First-principles data

| Compound | Symmetry | Case | Functional | Remark | Result | measured |
|---|---|---|---|---|---|---|
| VTi2Zr2N5 | Imm2 | - | PET-OMat-S (machine-learned potential) | - | enthalpy of formation -1.58 eV per atom | - |
| (100)-oriented lanthanum aluminate surface | I4/mcm | 5.4 Å film | DFT (LDA) | - | ionization potential (IP) 5.99 eV | - |
| (11-20)-oriented VInC2 surface | R3m | 6.8 Å film | HSEsol | - | theoretical bandgap energy 0.89 eV | - |
| Nb6PbSn | Pm-3 | In substituting for Sn, 1 in 4 | DFT (PBE) | - | unit-cell edge length a 5.342 Å; doped-site bond distance d_avg, averaged over the 12 nearest neighbours 2.989 Å; change in cell volume per atom 0.076 % | - |
| halite (sodium chloride) | - | (110) slab, 10.1 Å film | PBE0@PBE | - | E_vac − E_CBM 1.37 eV | NaCl (Fm-3m): electron affinity = 0.5 eV (single crystal, from Ag vacuum threshold minus Ag contact barrier, internal photoemission threshold) |
| (100)-oriented Hg2MgTe3 surface | I-4m2 | 6.9 Å film | HSE06@PBE | - | theoretical bandgap energy 1.69 eV | - |
| BiSbSe3 | R3m | - | rev-vdW-DF2 | - | arithmetic mean of the Voigt and Reuss shear moduli 23.09 GPa; Young's modulus (Voigt–Reuss–Hill average) 57.40 GPa; C11 84.66 GPa; C12 23.59 GPa; C13 23.58 GPa; C33 42.30 GPa | - |
| natroxalate (NaCO2) | - | (001) slab, 15.6 Å film | DFT (PBEsol) | - | E_vac − E_F 4.45 eV | - |
| (010)-oriented ordered Hf0.5Ti0.5O2 surface | P21/m | 5.8 Å film | optB88-vdW | - | ionization potential (IP) 7.84 eV | - |
| C14 Laves phase Os2Lu | - | point defect Ta_Lu, 25% Ta | DFT (PBEsol) | - | unit-cell edge length a 5.184 Å; cell length c 8.583 Å; doped-site bond distance d_avg, averaged over the 16 nearest neighbours 3.073 Å; change in cell volume per atom -2.245 % | - |
| ordered SnGe0.5Si1.5N4 | Imm2 | - | DFT (PBE) | - | theoretical largest gap near E_F 1.298 eV; theoretical E_LUMO − E_HOMO 1.298 eV | - |
| (110)-oriented zinc-blende aluminum arsenide surface | - | 12.2 Å film | DFT (PBEsol) | doubtful: it includes the strain energy of another functional's geometry | specific surface energy 0.80 J m-2 | - |